At the r²SCAN level, one F atom replacing one O atom in amorphous Ga-Zn oxide (Ga:Zn atomic ratio 1:2) (remark: a learned potential made the glass; not checked against measurements) shows a standard deviation over sites of the Fermi level, counted upwards from the conduction band minimum, at which the ion takes two electrons and parts into a neutral O vacancy and a distant ion (charge +1) of 0.23 eV.